Computed values

crystal, space group, case, theory, remark, result
TaRuCoCu, #47, -, r2SCAN meta-GGA, -, DOS within ~0.2 eV of EF 0.421 states/eV per atom; avg. Fermi velocity vF 3.984 10⁵ m/s; spin polarization near EF -39.43 %; maximum local spin moment 1.227 μ_B
RhPtCu2Al2, Fmm2, -, TM, -, DOS within ~0.2 eV of EF 0.521 states/eV per atom
NbMo3C4, Fmm2, -, DFT (PBEsol), -, DOS within ~0.2 eV of EF 0.368 states/eV per atom
SnZrS2Se2, #12, -, rev-vdW-DF2, -, DOS within ~0.2 eV of EF 0.205 states/eV per atom
L12 Pt3Ag, #221, +0.5% axial strain in the [110] direction, WC, doubtful, DOS within ~0.2 eV of EF 0.948 states/eV per atom
1T-PdSe2, P-3m1, +1.2% shear strain between [0001] and [1-100], AM05, -, DOS within ~0.2 eV of EF 0.415 states/eV per atom; avg. Fermi velocity vF 5.709 10⁵ m/s; strain energy per atom 0.193 meV atom⁻¹; shear stress 0.280 GPa
Mg2LaRh, Cmcm, -, LDA (VWN), -, DOS within ~0.2 eV of EF 0.640 states/eV per atom
LaCoIn6, #123, -, DFT-LDA, -, DOS within ~0.2 eV of EF 0.454 states/eV per atom
VMnCoPt, Pmmm, -, PBEsol+SOC, doubtful, DOS within ~0.2 eV of EF 0.721 states/eV per atom; maximum local spin moment 1.991 μ_B; largest magnitude of the atomic orbital moment μL 0.065 μ_B
PrVOSe2, C2/m, -, optPBE-vdW, -, DOS within ~0.2 eV of EF 1.445 states/eV per atom; spin polarization near EF 97.89 %; maximum local spin moment 1.929 μ_B
BaAg2PbSi, #107, -, DFT (PBEsol), -, DOS within ~0.2 eV of EF 0.376 states/eV per atom
MoC, F-43m, -, DFT (PBEsol), -, DOS within ~0.2 eV of EF 0.600 states/eV per atom; avg. Fermi velocity vF 3.749 10⁵ m/s; energy per atom referenced to the WC-type structure 683.2 meV atom⁻¹
Ta3Co, Cmcm, on the lattice of Ta3Rh, GAM, -, DOS within ~0.2 eV of EF 0.946 states/eV per atom; spin polarization near EF 18.43 %; maximum local spin moment 1.491 μ_B
CsCuCoS2, #119, -, r2SCAN meta-GGA, -, DOS within ~0.2 eV of EF 0.624 states/eV per atom; spin polarization near EF -99.65 %; maximum local spin moment 2.217 μ_B
L12 ErPt3, -, -, DFT (PBEsol), doubtful, DOS within ~0.2 eV of EF 1.542 states/eV per atom
La4PtSe3, Cmmm, +1% uniaxial strain along [010], vdW-DF, -, DOS within ~0.2 eV of EF 0.725 states/eV per atom
Ti3HfC4, Cmmm, -2% biaxial strain in the (001) plane, DFT-LDA, -, DOS within ~0.2 eV of EF 0.152 states/eV per atom
ScTiIr2, #123, cell parameters taken from ScTiNi2, DFT (PBEsol), -, DOS within ~0.2 eV of EF 0.781 states/eV per atom; avg. Fermi velocity vF 3.649 10⁵ m/s
Pb3Ni2O5, #65, -, r²SCAN+rVV10, -, DOS within ~0.2 eV of EF 0.321 states/eV per atom; maximum local spin moment 0.337 μ_B
Tl2Sc2Bi2S, I4/mmm, -, r²SCAN-L, -, DOS within ~0.2 eV of EF 0.195 states/eV per atom
Sn5Pb2Si3, Imm2, -, DFT (PBEsol), -, DOS within ~0.2 eV of EF 0.170 states/eV per atom
body-centered cubic Ta, -, -, LAK, -, DOS within ~0.2 eV of EF 1.267 states/eV per atom; avg. Fermi velocity vF 5.823 10⁵ m/s
Ni2B, #140, "uniaxial ε_[001] = +1%, ε⊥ = 0", AM05, -, DOS within ~0.2 eV of EF 0.614 states/eV per atom
Cu2SiTe3, #44, under 2 GPa pressure, r2SCAN meta-GGA, -, DOS within ~0.2 eV of EF 0.109 states/eV per atom; VRH shear modulus G 28.20 GPa; E_VRH 74.34 GPa; Voigt-Reuss-Hill Poisson ratio ν_VRH 0.318; polycrystalline longitudinal sound velocity 4.230 km s⁻¹; aggregate shear-wave velocity VS 2.185 km s⁻¹
Sr4CaCu, #123, -, r2SCAN meta-GGA, doubtful, DOS within ~0.2 eV of EF 1.074 states/eV per atom
Zr2WRu3Si3, #38, (001) plane strained biaxially by +3%, DFT (PBEsol), -, "DOS within ~0.2 eV of EF 0.621 states/eV per atom; strain energy per atom 27.71 meV atom⁻¹; average in-plane normal stress (+ tensile, − compressive) 9.323 GPa"
TiRh2Al5, Cm, -1.6% uniaxial strain along [001], HSE03+SOC, -, DOS within ~0.2 eV of EF 0.414 states/eV per atom
ReMoTe4, -, 2D sheet, DFT (PBEsol), -, DOS within ~0.2 eV of EF 0.395 states/eV per atom
Mo2As3, #12, +2% axial strain in the [001] direction, HSE06 hybrid DFT, -, DOS within ~0.2 eV of EF 0.203 states/eV per atom
YWP3, #63, -, MS2, -, DOS within ~0.2 eV of EF 0.247 states/eV per atom
HfNbGaC, #6, cell parameters taken from TaNbGaC, MVS, -, DOS within ~0.2 eV of EF 0.351 states/eV per atom
Co5Pd, #123, (110) plane strained biaxially by +3%, DFT (PBEsol), -, "DOS within ~0.2 eV of EF 1.151 states/eV per atom; spin polarization near EF -73.32 %; maximum local spin moment 1.723 μ_B; average in-plane normal stress (+ tensile, − compressive) 6.712 GPa"